Simulation summary

At the r2SCAN+rVV10 on r2SCAN geometries level, (111) cleavage with Te replacing Ir atoms at the fracture plane in cubic Ir (Fm-3m) (Te coverage 3.91 atoms nm⁻² or 1 per 4 primitive 1×1 cells, no net cell charge, cleavage through a 2.22 Å interlayer gap) (remark: not checked against measurements) shows a change in the rigid work of separation per Te atom (from the pure crystal's) of -2.22 eV, a peak traction (in rigid separation, estimated at r2SCAN's peak opening) of 32.7 GPa and a relative change in the peak traction (from the pure crystal's, estimated at r2SCAN's peak opening) of -27.4 %.